First-principles data

Task: estimate the HSE06@PBE result for a Mg-for-Zn substitution (Mg_Zn) in Cd2ZnTe3 [P3m1, no. 156] (1 out of 4).
Answer: calculated widest gap in the density of states around E_F 1.419 eV and calculated gap between the highest occupied and lowest unoccupied levels 1.419 eV

Q: What does DFT-PBEsol give for the (001) surface of LiAlSi [P4/nmm, no. 129] (film 6.6 angstroms in thickness)?
A: The N(E) within ~0.2 eV of E_F is 0.156 states/eV per atom.

Q: What does LAK give for the neutral Mg vacancy (V_Mg) in MgO (32-site supercell, μ_O at the O-rich limit) (remark: doubtful: it includes the strain energy of another functional's geometry)?
A: The ΔE_f is 3.00 eV.

Q: What does DFT-PBE give for K2MgCrF6 [I4/mmm, no. 139]?
A: The conduction-band effective mass is 2.86 m_e.